First-principles data

crystal  symmetry  method  remark  lowest Γ-point phonon frequency excluding acoustic modes (imaginary reported as negative) [1/cm]
tetragonal Y3Pd2Al  P4/mmm, tetragonal  SevenNet-l3i5 (machine-learned potential)  -  41.35
trigonal La2Pt3NiIn2  P3m1, trigonal  PET-OMat-S (machine-learned potential)  -  49.11
CaPtH4  Immm  PET-MAD-S 1.6 (machine-learned potential)  -  88.33
orthorhombic Pd5NiGeSi2  Amm2, orthorhombic  MACE-MPA-0 (machine-learned potential)  -  56.30
monoclinic Hf3TaS2Se6  P2/m, monoclinic  rVV10  -  46.52
tetragonal Fe3Co2Ni3  P4mm, tetragonal  SevenNet-l3i5 (machine-learned potential)  -  80.44
rhombohedral Zr6Ti12O  R-3m, rhombohedral  MACE-MPA-0 (machine-learned potential)  -  79.62
rhombohedral Ta2W3Mo2  R-3m, rhombohedral  EAM (force field)  -  120.6
Ba4SrZn5  P4/mmm  PET-OMAD-S (machine-learned potential)  -  30.42
trigonal Al2B2P3As  P3m1, trigonal  PBEsol  -  57.39
rhombohedral SrIn2SnO6  R-3, rhombohedral  PBEsol  -  103.4
AgSn2Sb  R-3m  PBEsol  -  75.65
Sc5Pt4Sn  P4/mmm  PET-OMat-S (machine-learned potential)  -  32.78
hexagonal VCo3Ni3  P63/m, hexagonal  PBEsol  -  162.5
trigonal Mg2Ir3Sb  P-3m1, trigonal  PBEsol  -  104.1
hexagonal TiCu3  P63/mmc, hexagonal  EAM (force field)  -  55.88
monoclinic Ag2GaAl6  C2/m, monoclinic  PET-MAD-S 1.6 (machine-learned potential)  doubtful  88.07
rhombohedral RuCo2PtAl4  R-3m, rhombohedral  MACE-MPA-0 (machine-learned potential)  -  100.2
tetragonal Sr4Au2N  I4/mmm, tetragonal  SevenNet-0 (machine-learned potential)  -  32.91
monoclinic MgLa2Pt2Al3  Cm, monoclinic  PBEsol  -  70.15
tetragonal Rh2ZnIn2  P4/mbm, tetragonal  PBEsol  -  65.18
tetragonal Nb3Ag2  I4/mmm, tetragonal  PET-MAD-S 1.6 (machine-learned potential)  -  102.7
RaCoO6At  P312  PET-MAD-S 1.6 (machine-learned potential)  -  80.46
ScPd7Ge2  I4/mmm  SevenNet-l3i5 (machine-learned potential)  -  66.13